{"compound": "cleavage by aqueous H3PO4 of the P–O bond in the PSG cluster model PO(OH)2-OPO(OH)2", "system": "with 3 extra explicit water molecules and 1 M etchant, via an associative route", "method": "LC-ωPBE-D3(BJ)/SMD//B3LYP-D4", "remark": "this method missed its lab check", "G_rel of the reactant complex (RC) at 25 °C, with the infinitely separated reactants set to zero [kJ/mol]": -30.6, "ΔG‡(TS1) vs. separated reactants (P–O formation + H transfer, 25 °C) [kJ/mol]": 76.3, "Gibbs free energy change for forming the intermediate adduct from the separated reactants at 25 °C [kJ/mol]": 65.3, "ΔG_TS2 (P-O breaking + H transfer, T = 25 °C, relative to the free reactants) [kJ/mol]": 65.2, "ΔGPC relative to isolated reactants (T = 25 °C) [kJ/mol]": -19.6}
{"compound": "aqueous-phase rupture of the Si–O linkage by the HF/H3O⁺ pair in titanium silicate modeled as the cluster Si(OH)3-OTi(OH)3", "system": "with 3 extra water molecules treated explicitly, 1 mol L⁻¹ preassembled etchant, via an associative pathway", "method": "ωB97M-V/C-PCM//B3LYP-D4", "remark": "this method missed its lab check; includes the metal's uptake of water; the metal may hold too few waters; forms with a further bridge, which can be much lower, were left out", "G_rel of the reactant complex (RC) at 25 °C, with the infinitely separated reactants set to zero [kJ/mol]": -29.1, "ΔG‡(TS1) vs. separated reactants (Si–F formation + H transfer, 25 °C) [kJ/mol]": -3.5, "Gibbs free energy change for forming the intermediate adduct from the separated reactants at 25 °C [kJ/mol]": -42.7, "Gibbs energy of the Si–O cleavage transition state (TS2) at 25 °C measured from the reactants at infinite separation [kJ/mol]": -16.8, "ΔGPC relative to isolated reactants (T = 25 °C) [kJ/mol]": -32.6}